With LDA, we obtain for a (010)-oriented CrIrNi surface [P2₁/m, monoclinic] (10.4 Å thick) (remark: doubtful: it includes the strain energy of another functional's geometry) a surface energy of 2.90 J m⁻².
Calculations on the (010) surface of Ti2N2O [Cmc21] (9.0 Å film) with r2SCAN yield a surface energy of 1.47 J m⁻².
With SevenNet-l3i5 (machine-learned potential), we obtain for a (101̄1)-oriented ScCr₆Ge₆ surface [P6/mmm, hexagonal] (11.5 Å thick) a surface energy of 1.62 J m⁻².
With r2SCAN, we obtain for a (112̄0)-oriented Ag₂AuIn surface [P3m1, trigonal] (6.0 Å thick) a surface energy of 0.63 J m⁻².
Calculations on a (101̄0)-oriented delta-Pd₂Al₃ surface [P3̄m1, trigonal] (7.3 Å thick) with r²SCAN+rVV10 yield a surface energy of 2.12 J m⁻².
With PBEsol, we obtain for the (010) surface of Pb2Cd2S3Te [Cm] (6.1 Å film) (remark: doubtful: the cells may differ in a second way, such as a distortion that only some of them made, so their differences needn't come from the stated change) a surface energy of 0.33 J m⁻².
Calculations on a (110)-oriented TaMnFeSn surface [F4̄3m, cubic] (8.6 Å thick) with PET-OMat-S (machine-learned potential) yield a surface energy of 1.80 J m⁻².
Calculations on a (010)-oriented YIrSi surface [Pnma, orthorhombic] (6.3 Å thick) with r2SCAN yield a surface energy of 1.87 J m⁻².
With rMS-RPBEl, we obtain for the (010) surface of InAuAs2 [C2/m] (3.7 Å film) (remark: doubtful: it includes the strain energy of another functional's geometry) a surface energy of 0.38 J m⁻².
With r2SCAN, we obtain for a (110)-oriented B2 VRu surface [Pm3̄m, cubic] (12.6 Å thick) a surface energy of 2.46 J m⁻².
With r²SCAN+D3(BJ), we obtain for a (112̄0)-oriented GeHfO₃ surface [R3m, rhombohedral] (8.6 Å thick) a surface energy of 1.07 J m⁻².
Calculations on the (110) surface of Ta3Nb4Mn [P4/mmm] (11.3 Å film) with SevenNet-0 (machine-learned potential) yield a surface energy of 2.34 J m⁻².